Q: What does r2SCAN meta-GGA give for YMg2Ni9 (space group R-3m)?
A: The closest Ni–Ni contact distance is 2.38 angstrom, the shortest Mg–Ni distance is 2.78 angstrom and the shortest Y–Ni distance is 2.78 angstrom.